Simulation summary

CO adsorbed on Ru(0001) precovered with 11.8 O per nm² (1.02 nm² cell) was studied in optB88-vdW//rev-vdW-DF2 (remark: the same calculation in rev-vdW-DF2 missed its lab check on clean surfaces), where its adsorbate binding energy (negative = attractive) equals -1.62 eV and its change in adsorbate binding energy from the clean surface (positive = weakened, negative = strengthened) equals 0.37 eV.

Within LAK + a wind-force scattering model, the jump of one matrix palladium atom into an adjacent vacant palladium site in palladium silicide in No. 189 (2.97 Å hop from the Pd 3f site to a symmetry-equivalent site, Δr = (0.26, -0.26, 0) in fractional coordinates) (remark: the same calculation in r2SCAN missed its lab check; the crystal distorts easily, so it may depend on the cell; may depend on the cell's size; its sign is often wrong in transition metals) is found to have a K (= Z*w·ρ, j ∥ jump direction, negative along the electron flow) of -140 μΩ cm.